DFT results

compound & symmetry & case & method & work function [eV] & experimental value \\
\hline
rhodium monoarsenide (001) surface & Pnma, No. 62 & - & r2SCAN+rVV10 & 4.83 & - \\
ordered NiSn0.25Ge0.75 (012) surface & P21/m, No. 11 & without spin polarization & DFT-r2SCAN & 4.62 & - \\
Ti6CN & P-31c & (2-1-12) surface & DFT-r2SCAN & 3.91 & - \\
V4MoMn (111) surface & P4/mmm, No. 123 & - & DFT-r2SCAN & 4.17 & - \\
TbNiGa4 & Cmcm & (010) surface, no spin & DFT-r2SCAN & 4.30 & - \\
Pd5B2 (311) surface & C2/c, No. 15 & - & DFT-r2SCAN & 4.82 & - \\
ScNiZn (001) surface & Cmcm, No. 63 & without spin polarization & r2SCAN+rVV10 & 3.99 & - \\
Sc5ZrC4 (131) surface & C2/m, No. 12 & - & DFT-r2SCAN & 3.36 & - \\
Th3Sn2N2 (40-1) surface & C2/m, No. 12 & - & r2SCAN+rVV10 & 3.78 & - \\
Mn6AlSi & P4/mmm & (112) surface & DFT-r2SCAN & 4.59 & - \\
GeTe & Cmcm & (110) surface & r2SCAN+D4 & 4.22 & GeTe (R3m): work function = 4.8 eV (2e+20 carriers per cm³, p-type, from Al-Al2O3-GeTe junction, tunnelling) \\
Ho3AlN (211) surface & Pm-3m, No. 221 & - & DFT-r2SCAN & 2.94 & - \\
Rh10GeAs4 & R-3m & (11-20) surface & DFT-r2SCAN & 4.76 & - \\
Pr2Ir3Al & P63/mmc & (10-12) surface & DFT-r2SCAN & 2.89 & - \\
Co3Be5 & Cmmm & (111) surface, no spin & DFT-r2SCAN & 4.86 & - \\
NiZr2N2 & I4/mmm & (110) surface, no spin & DFT-r2SCAN & 3.09 & - \\
ScPt2Si (110) surface & Cmcm, No. 63 & - & DFT-r2SCAN & 3.07 & - \\
Ba2PtSb2 (001) surface & C2/m, No. 12 & - & r2SCAN+rVV10 & 2.96 & - \\
Y2PbO (001) surface & P4/nmm, No. 129 & - & DFT-r2SCAN & 3.69 & - \\
D023 ZrAl3 & I4/mmm & (116) surface & DFT-r2SCAN & 4.16 & ZrAl3 (phase not stated): work function = 3.31 eV (1400 K, approximate) \\
ZrNbPd6 (112) surface & P4/mmm, No. 123 & - & DFT-r2SCAN & 4.65 & - \\
Ti3N2 (01-12) surface & R-3c, No. 167 & - & DFT-PBEsol & 3.14 & - \\
YPd3Ga2 (11-21) surface & P6/mmm, No. 191 & - & DFT-r2SCAN & 4.33 & - \\
FeRh6Al3 (102) surface & P21/m, No. 11 & - & DFT-r2SCAN & 4.43 & - \\